{"compound": "titanium aluminum nitride TiAlN", "space_group": "I4̄m2, no. 119", "system": "neutral Va_{Ti}, 30-atom simulation cell", "method": "PBEsol", "remark": "doubtful: the average over energy may be far from the value at the Fermi level itself, and can even change the other way", "density of states within about 0.4 eV of the Fermi level [states/eV per atom]": 0.526}
{"compound": "ordered BiSbS₁.₅Se₁.₅", "space_group": "Pmc2₁, no. 26", "system": "2D slab, 1 monolayer", "method": "PBEsol", "electron effective mass [m_e]": 0.15}